DFT results

1. Mo–Lu pair (neutral atoms, isolated), lowest electronic state found, relative to the separate atoms: scalar-relativistic Hartree-Fock (remark: not checked against measurements) interaction energy at a separation of 1.4 Å 36.22 eV, interaction energy at a separation of 1.5 Å 23.99 eV, interaction energy at a separation of 1.6 Å 15.90 eV, interaction energy at a separation of 1.8 Å 7.458 eV, interaction energy at a separation of 2 Å 4.212 eV, interaction energy at a separation of 2.2 Å 2.302 eV